RhZrMg [Pnma, No. 62], (001) face, 8.2 Å slab | r2SCAN | surface formation energy 1.8 J m-2
Au₂Nb [I4/mmm, No. 139], (001) face, 6.0 Å slab | PBEsol | surface formation energy 1.3 J m-2
Co₂YBGe [I4mm, No. 107], (100) face, 5.6 Å slab | HSE12 (remark: doubtful: it includes the strain energy of another functional's geometry) | surface formation energy 2.3 J m-2
InPd₂Sr [P6₃/mmc, No. 194], (101̄0) face, 7.9 Å slab | MS1 (remark: doubtful: it includes the strain energy of another functional's geometry) | surface formation energy 1.1 J m-2